Task: estimate the DFT (r2SCAN) result for diffusion of the Ti vacancy along the Σ5 (310)[001] symmetric tilt grain boundary in rock-salt TiN (remark: not checked against measurements).
Answer: energy change on moving the defect from bulk TiN to the boundary (negative if energetically favourable) -0.31 eV